First-principles data

- Sr4TiNb2WO12 (space group I4/mmm): DFT (r2SCAN) volume 12.7 Å³ per atom
- Sc4Hf3Ge2N10 (space group P-3m1): DFT (r2SCAN) net magnetic moment 0.00 μB per atom
- SnNiLi2O4 (space group P2/m): r2SCAN+U formation energy -1.89 eV per atom
- CuBe (space group P213): DFT (r2SCAN) shear modulus 26 GPa, Young's modulus 75 GPa
- Ni4LaCsP4 (space group P4/nmm): isotropic Eliashberg theory in r2SCAN superconducting temperature by isotropic Eliashberg theory in r2SCAN 3.8 K
- Hf3MgN4 (space group Pm-3m): r2SCAN, harmonic lowest optical phonon at Γ (negative if imaginary) by r2SCAN 140 cm⁻¹, highest phonon at Γ without the LO shift by r2SCAN 542 cm⁻¹, lowest phonon among the waves that double the cell (negative if imaginary) by r2SCAN 102 cm⁻¹, most imaginary phonon (negative, or 0 if there is none) by r2SCAN 0 cm⁻¹, top of the phonon spectrum by r2SCAN 613 cm⁻¹, mean phonon frequency by r2SCAN 350 cm⁻¹
- Be3WN4 (space group Pmn21), (010) surface: DFT (r2SCAN) ionization potential 6.26 eV
- Si8BC8P (space group P3m1): G0W0@r2SCAN calculated least direct gap by G0W0 with spin-orbit coupling 3.64 eV, calculated excess of the least direct gap over the band gap by G0W0 with spin-orbit coupling 1.81 eV
- MgSiAs2 (space group P-42c): DFT (r2SCAN) bulk modulus 65 GPa
- TaTiYO6 (space group P2/m): r2SCANh calculated band gap 4.66 eV
- NbAu3Te4 (space group P-43m), temperature: 900, bands: hse06, carriers: electrons, doping: 19: perturbation theory (r2SCAN) electronic permittivity, as AMSET was given it 10.2
- ZnTa2O6 (space group R3): r2SCANh formation energy -2.77 eV per atom
- Bi2SnIn (space group P-4m2): optB88-vdW density 8.54 g/cm³, energy above competing phases 25 meV/atom, states at Fermi level 0.40 per eV per atom
- Al2Si2O7 (space group P-1), temperature: 300: DFT (r2SCAN) lattice thermal conductivity in its best direction at 300 K by the Boltzmann equation in r2SCAN 27.23 W/(m K), mean lattice thermal conductivity with one isotope of each element at 300 K by the Boltzmann equation in r2SCAN 24.98 W/(m K), share of the heat-carrying phonons' scattering that is by four-phonon collisions at 300 K by the Boltzmann equation in r2SCAN 8.7 %, free path beyond which half of the heat is carried at 300 K by the Boltzmann equation in r2SCAN 115.3 nm, lattice thermal conductivity along a at 300 K by the Boltzmann equation in r2SCAN 25.93 W/(m K), lattice thermal conductivity along b at 300 K by the Boltzmann equation in r2SCAN 22.83 W/(m K)
- HgCd3 (space group Pm-3m): r2SCAN, from the Fermi surface mean plasma frequency 9.15 eV
- SnPd4Sc2Ge (space group P4/mmm), spin-orbit: if heavy: Eliashberg theory (on r2SCAN's linear response, with PBEsol's spin-orbit correction) coherence length without defects in r2SCAN, with any correction for spin-orbit coupling 78 nm, spread of the superconducting gap over the Fermi surface in r2SCAN, with any correction for spin-orbit coupling 59 %, product of λ and the phonons' mean square energy in r2SCAN, with any correction for spin-orbit coupling 81 meV²
- MgSc3B8 (space group P6/mmm): DFT (r2SCAN) volume 9.9 Å³ per atom
- HgCaO2 (space group R-3m), temperature: 300: Boltzmann equation in PET-MAD, on a structure that the potential relaxed and DFT didn't mean lattice thermal conductivity at 300 K by the Boltzmann equation in a learned potential 13.33 W/(m K), lattice thermal conductivity in its best direction at 300 K by the Boltzmann equation in a learned potential 16.41 W/(m K), lattice thermal conductivity in its worst direction at 300 K by the Boltzmann equation in a learned potential 11.79 W/(m K), ratio of the best direction's lattice thermal conductivity to the worst's at 300 K by the Boltzmann equation in a learned potential 1.39, mean lattice thermal conductivity with one isotope of each element at 300 K by the Boltzmann equation in a learned potential 13.54 W/(m K), mean width of the phonons, as a share of their frequency, at 300 K by the Boltzmann equation in a learned potential 2.25 %
- Ti5Ru5Sb (space group P3m1): r2SCAN+rVV10 bulk modulus 203 GPa
- TiGe2O6 (space group P42/mnm): DFT (r2SCAN) bulk modulus 245 GPa
- Zr2RhMnTe2 (space group P-4m2): DD-RSH-CAM with spin-orbit coupling calculated excess of the least direct gap over the band gap by DD-RSH-CAM 0.69 eV
- Ga2AlAs3 (space group C2): HSEsol calculated least direct gap 1.92 eV, density 4.84 g/cm³
- VTaO5 (space group Pnma): r2SCAN+U+rVV10 formation energy -2.72 eV per atom
- LuGdO3 (space group R-3), temperature: 300: DFT (r2SCAN) share of the heat-carrying phonons' scattering that is by four-phonon collisions at 300 K by the Boltzmann equation in r2SCAN 3.3 %, free path beyond which half of the heat is carried at 300 K by the Boltzmann equation in r2SCAN 114.1 nm
- AuRa (space group Cmcm): linear response in r2SCAN electron-phonon coupling λ in r2SCAN 0.37
- Be2SiO4 (space group R-3), temperature: 300, grain: 20: Boltzmann equation in PET-MAD, on a structure that the potential relaxed and DFT didn't mean lattice thermal conductivity in grains of 20 nm at 300 K by the Boltzmann equation in a learned potential 10.69 W/(m K)
- Ta2AlLiO5 (space group P-6c2): DFT (r2SCAN) formation energy -2.51 eV per atom
- Sc3BN (space group R-3m): DFT-PBEsol shear modulus 68 GPa, Young's modulus 170 GPa
- ZrScTe6 (space group Pm): r2SCAN+D4 density 6.20 g/cm³, energy above competing phases 63 meV/atom, states at Fermi level 0.24 per eV per atom
- CaB4 (space group P4/mbm): DFT (r2SCAN) shear modulus 122 GPa, Young's modulus 287 GPa
- BiHgSrNa (space group P42/mmc): perturbation theory (r2SCAN) electronic permittivity, as AMSET was given it 22.5
- ZrTe2Se (space group P21/m): r2SCAN+D4 shear modulus 16 GPa, Young's modulus 41 GPa